Simulation summary

We ran HSE06 hybrid DFT on MgMnSbO$_{6}$ [P-31c] and found that its theoretical band gap is 0.14 eV. When a random alloy of Ge0.875V0.125S [Pnma] is calculated with HSE06 hybrid DFT (remark: The cell didn't keep the structure that is given, since its layers have bonded to each other (one V-S contact between them has closed from 3.18 to 2.51 Å), so its values are those of a distorted form), the theoretical band gap is 1.58 eV. We ran r2SCAN+rVV10 on Ag$_{9}$O$_{2}$F$_{14}$ [P1] and found that its theoretical band gap is 0.34 eV. We ran GW (G₀W₀@r2SCAN) on ordered CuIn$_{0.5}$Ga$_{0.5}$Se$_{2}$ [I-4] and found that its theoretical band gap is 0.92 eV. When Rb3Cu2VCl9 [P-3m1] is calculated with HSE06 hybrid DFT, the theoretical band gap is 0.41 eV. We ran GW (G₀W₀@r2SCAN) on AgCuInGaTe$_{4}$ [I-4] and found that its theoretical band gap is 1.14 eV. We ran GW (G₀W₀@r2SCAN) on stannite-type Cu$_{2}$ZnSnS$_{4}$ and found that its theoretical band gap is 0.99 eV. When matlockite-type LaOCl (using the r²SCAN-relaxed structure) is calculated with HLE17, the theoretical band gap is 3.77 eV.